Compound; Space group; Case; Method; Remark; Magnetic moment per atom [μB/atom]
tetragonal BCr2(100) surface; I4/mcm, No. 140; 5.1 Å slab; DFT-r2SCAN; doubtful; 0.88